Calculated properties

ordered Sn<sub>0.5</sub>Ge<sub>0.5</sub>Te, freestanding sheet, in-plane strain: +1%, biaxial | GLLB-SC | directional harmonic mean hole mass ⟨1/m<sub>h</sub>*⟩⁻¹ 0.112 m0
WSSe in P-3m1 | GFN1-xTB (tight binding) | directional harmonic mean hole mass ⟨1/m<sub>h</sub>*⟩⁻¹ 0.726 m0
AlBN<sub>2</sub> in Pmm2 | DFT-LDA (remark: doubtful) | directional harmonic mean hole mass ⟨1/m<sub>h</sub>*⟩⁻¹ 1.927 m0
ordered Ge<sub>0.25</sub>Si<sub>0.75</sub> in P3m1, (0001) biaxial strain, ε = +1.5% | GFN1-xTB (tight binding) | directional harmonic mean hole mass ⟨1/m<sub>h</sub>*⟩⁻¹ 0.311 m0 | elastic strain energy 5.322 meV atom⁻¹ | mean biaxial stress (tension positive) 2.454 GPa
BiAsSe<sub>2</sub>Te in R3m | PBE+D3(BJ) | directional harmonic mean hole mass ⟨1/m<sub>h</sub>*⟩⁻¹ 0.161 m0 | VRH shear modulus G 27.08 GPa | VRH Young's modulus 67.05 GPa | C11 91.19 GPa | C12 26.63 GPa
LaBiAl2O6 in P4/nbm | r²SCAN | directional harmonic mean hole mass ⟨1/m<sub>h</sub>*⟩⁻¹ 1.036 m0
In4GaAlP6 in Cm, uniaxially strained by -3% along [100] | GGA-PBE (remark: doubtful: the cell isn't fully relaxed) | directional harmonic mean hole mass ⟨1/m<sub>h</sub>*⟩⁻¹ 0.191 m0 | elastic strain energy 4.556 meV atom⁻¹ | longitudinal stress in uniaxial tension (+) or compression (−) -1.947 GPa
Bi3SbS3Te3, sheet | PBE+D3 (remark: doubtful) | directional harmonic mean hole mass ⟨1/m<sub>h</sub>*⟩⁻¹ 0.342 m0
ordered MgSn<sub>0.25</sub>Ge<sub>0.25</sub>Si<sub>0.5</sub>O<sub>3</sub> in P1, (100) biaxial strain, ε = -1% | GGA-PBEsol (remark: doubtful) | directional harmonic mean hole mass ⟨1/m<sub>h</sub>*⟩⁻¹ 4.073 m0
ordered AlTe<sub>0.5</sub>Se<sub>0.5</sub> in R3m | DFT-LDA | directional harmonic mean hole mass ⟨1/m<sub>h</sub>*⟩⁻¹ 0.381 m0 | VRH shear modulus G 17.87 GPa | VRH Young's modulus 44.73 GPa | C11 84.58 GPa | C12 22.79 GPa
Sb2Ti2O7 in Fd-3m, on the lattice of Sb2Sn2O7 | GGA-PBEsol (remark: doubtful) | directional harmonic mean hole mass ⟨1/m<sub>h</sub>*⟩⁻¹ 2.336 m0
AgYSTe in Pmm2, ε<sub>biax</sub> = +2% in the (001) plane, all other strains zero | r²SCAN | directional harmonic mean hole mass ⟨1/m<sub>h</sub>*⟩⁻¹ 0.653 m0 | elastic strain energy 7.676 meV atom⁻¹ | mean biaxial stress (tension positive) 2.346 GPa
ordered In<sub>0.5</sub>Ga<sub>0.5</sub>S in P-6m2, (0001) biaxial strain, ε = +1% | PBE+D3(BJ) | directional harmonic mean hole mass ⟨1/m<sub>h</sub>*⟩⁻¹ 0.320 m0 | elastic strain energy 1.348 meV atom⁻¹ | mean biaxial stress (tension positive) 1.049 GPa
ordered Ga<sub>0.5</sub>Al<sub>0.5</sub>N in R-3m, external pressure of 12 GPa | GGA-PBEsol (remark: doubtful) | directional harmonic mean hole mass ⟨1/m<sub>h</sub>*⟩⁻¹ 0.858 m0
half-Heusler TaFeSb in F-43m | GGA-PBE | directional harmonic mean hole mass ⟨1/m<sub>h</sub>*⟩⁻¹ 0.954 m0 | VRH shear modulus G 89.04 GPa | VRH Young's modulus 228.4 GPa | C11 326.2 GPa | C12 99.61 GPa
LiInO2 in I41/amd, -2.4% biaxial strain in the (001) plane | GGA-PBEsol | directional harmonic mean hole mass ⟨1/m<sub>h</sub>*⟩⁻¹ 0.928 m0 | elastic strain energy 9.195 meV atom⁻¹ | mean biaxial stress (tension positive) -5.518 GPa